Ba₂CaWO₆ (barium calcium tungstate) (space group I4/m, no. 87), K at the Ba position, sublattice concentration 1/6 by r2SCAN meta-GGA → total spin moment ms of the cell 1 Bohr magnetons, maximum site-projected spin moment 0.092 Bohr magnetons